the reaction Si2H6* + I* → SiH3SiH2* + HI* on Si-terminated ZrSi2(021) (axes c < a < b)
functional: harmonic transition-state theory on r²SCAN+rVV10//rev-vdW-DF2
remark: the same calculation in rev-vdW-DF2 missed its lab check on barriers; a pose with a barely broken bond is lower; the path may rise further; only an estimate, as no saddle converged
base-10 logarithm of the per-site forward rate constant in s⁻¹ at 200 °C and unit coverages: 0.2
base-10 logarithm of the per-site forward rate constant in s⁻¹ at 300 °C and unit coverages: 2.3
base-10 logarithm of the per-site forward rate constant in s⁻¹ at 400 °C and unit coverages: 3.8

transfer of one H atom from adsorbed cyclo[CCHCHCHCHCH] to the surface, giving cyclo[CCCHCHCHCH]*, on the silicon-terminated (110) facet of Mo3Si
functional: harmonic transition-state theory on optB88-vdW//rev-vdW-DF2
remark: the same calculation in rev-vdW-DF2 missed its lab check on barriers
log10 k_fwd (s⁻¹) at 200 °C: 6.1
log10 k_fwd (s⁻¹) at 300 °C: 7.4
log10 k_fwd (s⁻¹) at 400 °C: 8.3
log10 of the reverse reaction rate per site in s⁻¹ at unit coverages and 300 °C: 9.9

surface reaction BH3(ads) + F(ads) → BH2(ads) + HF(ads) on Ir(111) bearing 7.8 preadsorbed F per nm², 1.03 nm² surface supercell
functional: harmonic transition-state theory on r²SCAN+rVV10//rev-vdW-DF2
remark: the same calculation in rev-vdW-DF2 missed its lab check on clean surfaces' barriers; may be too fast, as any rise to the separated fragments isn't counted
base-10 logarithm of the per-site forward rate constant in s⁻¹ at 200 °C and unit coverages: 7.0
base-10 logarithm of the per-site forward rate constant in s⁻¹ at 300 °C and unit coverages: 8.1
base-10 logarithm of the per-site forward rate constant in s⁻¹ at 400 °C and unit coverages: 8.9

*CH3CCHCCH2 → *CH2CCHCCH2 + *H on the Al/Ni-terminated NiAl(110) facet
functional: harmonic transition-state theory on r²SCAN+rVV10//rev-vdW-DF2
remark: the same calculation in rev-vdW-DF2 missed its lab check on barriers
log10 k_fwd (s⁻¹) at 200 °C: 7.2
log10 k_fwd (s⁻¹) at 300 °C: 8.2
log10 k_fwd (s⁻¹) at 400 °C: 8.9
log10 of the reverse reaction rate per site in s⁻¹ at unit coverages and 300 °C: 7.7

the reaction Ru(CO)4* → Ru(CO)3* + CO* on Ru(0001)
functional: harmonic transition-state theory on rev-vdW-DF2
remark: this method missed its lab check on barriers; it probably has a faster way to split; an earlier saddle may be higher
log10 k_fwd (s⁻¹) at 200 °C: 11.0
log10 k_fwd (s⁻¹) at 300 °C: 11.5
log10 k_fwd (s⁻¹) at 400 °C: 11.9
log10 of the reverse reaction rate per site in s⁻¹ at unit coverages and 300 °C: 6.6
log10 of the reactive uptake coefficient per gas-surface collision at T = 300 °C: 0.0

reaction Ti(CH3)Cp2* → Ti(CH3)(Cp)* + (Cp)* on Si-terminated C54-TiSi2(111)
functional: harmonic transition-state theory on optB88-vdW//rev-vdW-DF2
remark: the same calculation in rev-vdW-DF2 missed its lab check on barriers; a much lower path may exist; DFT didn't follow the whole path
log10 k_fwd (s⁻¹) at 200 °C: -1.8
log10 k_fwd (s⁻¹) at 300 °C: 0.8
log10 k_fwd (s⁻¹) at 400 °C: 2.6

the reaction MoF6* + H* → MoF5* + HF* on Mo(110) precovered with 10.7 H per nm², 1.12 nm² cell
functional: harmonic transition-state theory on RPBE//rev-vdW-DF2
remark: a bond is so stretched that an adsorbate may be little more than its pieces; an adsorbed state may be short-lived; a ligand has nearly left the adsorbed molecule; may be too fast, as any rise to the separated fragments isn't counted
base-10 logarithm of the per-site forward rate constant in s⁻¹ at 200 °C and unit coverages: -2.3
base-10 logarithm of the per-site forward rate constant in s⁻¹ at 300 °C and unit coverages: 0.3
base-10 logarithm of the per-site forward rate constant in s⁻¹ at 400 °C and unit coverages: 2.1

elementary step HCOOH* + * → COOH* + H* on Rh(211)
functional: harmonic transition-state theory on RPBE//rev-vdW-DF2
log10 k_fwd (s⁻¹) at 200 °C: 10.6
log10 k_fwd (s⁻¹) at 300 °C: 10.9
log10 k_fwd (s⁻¹) at 400 °C: 11.1
log10 of the reverse reaction rate per site in s⁻¹ at unit coverages and 300 °C: 6.2
log10 of the reactive uptake coefficient per gas-surface collision at T = 300 °C: -2.3

the reaction CH2NH* → CH2N* + H* on Cu(111)
functional: harmonic transition-state theory on optB88-vdW//rev-vdW-DF2
remark: the same calculation in rev-vdW-DF2 missed its lab check on barriers
log10 k_fwd (s⁻¹) at 200 °C: -0.1
log10 k_fwd (s⁻¹) at 300 °C: 2.1
log10 k_fwd (s⁻¹) at 400 °C: 3.7
log10 of the reverse reaction rate per site in s⁻¹ at unit coverages and 300 °C: 3.8
log10 of the reactive uptake coefficient per gas-surface collision at T = 300 °C: -7.7

AlH(CH3)2* + IrCl(CO)3* → AlH(CH3)2Cl* + Ir(CO)3* step on the (110) surface of IrAl with mixed Al/Ir termination
functional: harmonic transition-state theory on optB88-vdW//rev-vdW-DF2
remark: the same calculation in rev-vdW-DF2 missed its lab check on barriers; a bond is so stretched that an adsorbate may be little more than its pieces; the barrier may be far too high, as the path may not begin at the reactant's lowest pose; only an estimate, as no saddle converged
base-10 logarithm of the per-site forward rate constant in s⁻¹ at 200 °C and unit coverages: 3.5
base-10 logarithm of the per-site forward rate constant in s⁻¹ at 300 °C and unit coverages: 5.0
base-10 logarithm of the per-site forward rate constant in s⁻¹ at 400 °C and unit coverages: 6.1
log10 of the reverse reaction rate per site in s⁻¹ at unit coverages and 300 °C: -0.9

formation of Ta(NH2)(HF)* from Ta(NH3)F* on the N-terminated (10-11) facet of ε-phase TaN
functional: harmonic transition-state theory on optB88-vdW//rev-vdW-DF2
remark: the same calculation in rev-vdW-DF2 missed its lab check on barriers
log10 k_fwd (s⁻¹) at 200 °C: -7.4
log10 k_fwd (s⁻¹) at 300 °C: -3.7
log10 k_fwd (s⁻¹) at 400 °C: -1.0
log10 kr (s⁻¹) for the reverse reaction at 300 °C: 9.7

the reaction CH2N* → CH2* + N* on W(110)
functional: harmonic transition-state theory on r²SCAN+rVV10//rev-vdW-DF2
remark: the same calculation in rev-vdW-DF2 missed its lab check on barriers
log10 k_fwd (s⁻¹) at 200 °C: 5.0
log10 k_fwd (s⁻¹) at 300 °C: 6.4
log10 k_fwd (s⁻¹) at 400 °C: 7.5
log10 of the reverse reaction rate per site in s⁻¹ at unit coverages and 300 °C: -3.4

reaction TaHBr4* + H* → TaBr4* + H2* on Al-terminated Al3Ta(110)
functional: harmonic transition-state theory on r²SCAN+rVV10//rev-vdW-DF2
remark: the same calculation in rev-vdW-DF2 missed its lab check on barriers
base-10 logarithm of the per-site forward rate constant in s⁻¹ at 200 °C and unit coverages: 0.3
base-10 logarithm of the per-site forward rate constant in s⁻¹ at 300 °C and unit coverages: 2.6
base-10 logarithm of the per-site forward rate constant in s⁻¹ at 400 °C and unit coverages: 4.2
log10 of the reverse reaction rate per site in s⁻¹ at unit coverages and 300 °C: -1.6

the reaction cyclo[CH(SiCl2)CHCHCHCH]* → cyclo[CH(SiCl)CHCHCHCH]* + Cl* on Si-terminated CoSi2(111)
functional: harmonic transition-state theory on r²SCAN+rVV10//rev-vdW-DF2
remark: the same calculation in rev-vdW-DF2 missed its lab check on barriers
log10 k_fwd (s⁻¹) at 200 °C: 8.5
log10 k_fwd (s⁻¹) at 300 °C: 9.4
log10 k_fwd (s⁻¹) at 400 °C: 9.9
log10 of the reverse reaction rate per site in s⁻¹ at unit coverages and 300 °C: 9.7

the reaction NH* + O* → OH* + N* on Ru/Si-terminated CsCl-type RuSi(110)
functional: harmonic transition-state theory on optB88-vdW//rev-vdW-DF2
remark: the same calculation in rev-vdW-DF2 missed its lab check on barriers
base-10 logarithm of the per-site forward rate constant in s⁻¹ at 200 °C and unit coverages: 1.6
base-10 logarithm of the per-site forward rate constant in s⁻¹ at 300 °C and unit coverages: 3.7
base-10 logarithm of the per-site forward rate constant in s⁻¹ at 400 °C and unit coverages: 5.1
log10 of the reverse reaction rate per site in s⁻¹ at unit coverages and 300 °C: 7.3

SiIOH* → SiOH* + I* on the Si-terminated tetragonal MoSi2(112) surface
functional: harmonic transition-state theory on optB88-vdW//rev-vdW-DF2
remark: the same calculation in rev-vdW-DF2 missed its lab check on barriers
log10 k_fwd (s⁻¹) at 200 °C: 11.3
log10 k_fwd (s⁻¹) at 300 °C: 11.5
log10 k_fwd (s⁻¹) at 400 °C: 11.7